DFT results

Hg₄Cd₂S₃Te₃ (P3m1, no. 156)
functional: PET-MAD-S 1.6 (machine-learned potential)
formation enthalpy: -0.36 eV/atom

Ga₂CrMn (Fm-3m, no. 225)
functional: r2SCAN+rVV10
remark: doubtful: it includes the strain energy of another functional's geometry
formation enthalpy: -0.03 eV/atom

Sn₂Co₂MgS₂ (C2/m, no. 12)
functional: PBE
formation enthalpy: -0.24 eV/atom

PdCoRuSi₆ (I4mm, no. 107)
functional: PET-OMat-S (machine-learned potential)
formation enthalpy: -0.33 eV/atom

BiScO₂Se (I4mm, no. 107)
functional: MACE-MPA-0+D3(BJ) (machine-learned potential)
formation enthalpy: -2.10 eV/atom

NbSnS3Se (P3m1)
functional: PBE+D3(BJ)
formation enthalpy: -0.73 eV/atom

tin antimonide (P6/mmm, no. 191)
functional: SevenNet-0 (machine-learned potential)
formation enthalpy: 0.08 eV/atom

LuSi2TaO8 (I-4)
functional: LAK
remark: doubtful: it includes the strain energy of another functional's geometry
formation enthalpy: -3.25 eV/atom

Ge₄WSnO₈ (P2/m, no. 10)
functional: LAK
remark: doubtful: it includes the strain energy of another functional's geometry
formation enthalpy: -1.45 eV/atom

GaB₅N₅Sb (P3m1, no. 156)
functional: LDA
remark: doubtful: it includes the strain energy of another functional's geometry
formation enthalpy: -0.30 eV/atom

Zn₃Cd₂S₄Te (R3m, no. 160)
functional: PBE
formation enthalpy: -0.59 eV/atom

HgGdCsSe₃ (Cmcm, no. 63)
functional: PBE+U
formation enthalpy: -1.47 eV/atom

Zn₄Se₃Te (P3m1, no. 156)
functional: PBEsol
formation enthalpy: -0.58 eV/atom

GaInAg₇Au (Pm, no. 6)
functional: vdW-DF-C09
formation enthalpy: 0.00 eV/atom

Cd₂SSe (C2/m, no. 12)
functional: PBEsol
formation enthalpy: -0.51 eV/atom

vanadium nitride (P6₃/mmc, no. 194)
functional: PBE
formation enthalpy: -1.01 eV/atom
experiment: VN (B1, Fm-3m): formation enthalpy = -217.3 kJ/mol